Computed values

r²SCAN+rVV10+SOC run on tetragonal TiTa2Nb5 (I4/mmm, tetragonal), neutral antisite Ti on the Nb sublattice (TiNb) (next to 8 Nb), 32-atom host supercell finished: DOS within ~0.4 eV of EF = 1.487 states/eV per atom
r2SCAN run on monoclinic Zr4VCN4 (Cm, monoclinic), Zr-site Ti (Ti_Zr) (site 4 of 4), 1 of 12 replaced finished: DOS within ~0.4 eV of EF = 0.395 states/eV per atom
WC run on trigonal Pd2Ge (P31m, trigonal) finished: DOS within ~0.4 eV of EF = 0.240 states/eV per atom
HSE06 run on zeta′-Au5Sn, Au-site Na (NaAu) (next to 10 Au and 2 Sn), 1 of 20 replaced finished: DOS within ~0.4 eV of EF = 0.226 states/eV per atom
r²SCAN+SOC run on cubic YPd7 (Fm-3m, cubic), Y-site Ta (TaY), 1 of 4 replaced (remark: doubtful) finished: DOS within ~0.4 eV of EF = 0.947 states/eV per atom
HSE06 run on tetragonal TaPd6Zn (P4/mmm, tetragonal), neutral Zn vacancy defect (VZn), 32-atom host supercell finished: DOS within ~0.4 eV of EF = 0.408 states/eV per atom
AM05 run on tetragonal La2AuGa7 (P-4m2, tetragonal), Au-site Ag (AgAu), 1 of 4 replaced finished: DOS within ~0.4 eV of EF = 0.317 states/eV per atom
AM05 run on BaCu2Al3 (Cmcm) finished: DOS within ~0.4 eV of EF = 0.293 states/eV per atom
r2SCAN run on tetragonal HfNi2Cu (I4/mmm, tetragonal), Hf-site Zr (ZrHf), 1 of 8 replaced finished: DOS within ~0.4 eV of EF = 0.391 states/eV per atom
BEEF-vdW run on tetragonal Ti4Cr3N7 (I4mm, tetragonal), Ti-site Pb (PbTi) (site 2 of 4), 25% Pb-doped (remark: not the ground state) finished: DOS within ~0.4 eV of EF = 0.452 states/eV per atom, spin polarization near the Fermi level = 32.05 %, total magnetic moment per cell = 7.365 μB, maximum site-projected spin moment = 2.467 μB
HISS run on orthorhombic La4Pt3Zn (Pmm2, orthorhombic) finished: DOS within ~0.4 eV of EF = 0.620 states/eV per atom
TASK run on SnSi3 (Pm), Sb substituting for Sn (site 3 of 3), 1 in 6 finished: DOS within ~0.4 eV of EF = 0.182 states/eV per atom
r2SCAN run on orthorhombic Fe6Co4PtNi (Amm2, orthorhombic), Co-site Ir (IrCo) (next to 5 Co, 8 Fe and 1 Ni), 1 of 12 replaced finished: DOS within ~0.4 eV of EF = 0.634 states/eV per atom, spin polarization near the Fermi level = -59.51 %, maximum site-projected spin moment = 3.019 μB
r²SCAN+SOC run on rhombohedral BaAuZnIn (R3m, rhombohedral) finished: DOS within ~0.4 eV of EF = 0.631 states/eV per atom
SG4 run on orthorhombic Zr3Fe (Cmcm, orthorhombic) finished: DOS within ~0.4 eV of EF = 1.276 states/eV per atom
optB88-vdW run on Hf5Ga3 (P63/mcm) finished: DOS within ~0.4 eV of EF = 0.734 states/eV per atom